(0001) surface of β-Si₃N₄ covered with NH₂ (6.0 nm⁻²) and NH (6.0 nm⁻²), reaction N-SiH3* + N2H4 → N-SiH2(NHNH2)* + H2 (co-reactant's ligand exchange; following N-H* + SiH3(NiPr2) → N-SiH3* + HNiPr2; the grafted Si is bonded to one NH of the surface), slab area 1.50 nm² per cell / HSE06-D3(BJ)//r2SCAN+rVV10 / calculated E_gap (thin slab, incl. surface states, before reaction): 4.34 eV / top of the slab's occupied states referenced to vacuum before the step: -5.15 eV / slab LUMO energy relative to vacuum before the reaction step: -0.81 eV / calculated thin-slab band gap including surface states after the reaction and removal of any gaseous product: 4.36 eV / E_HOMO (slab, vs. vacuum, after reaction, any gas product removed): -5.21 eV / energy of the slab's lowest unoccupied state relative to the vacuum level after reaction and removal of any gas-phase product: -0.85 eV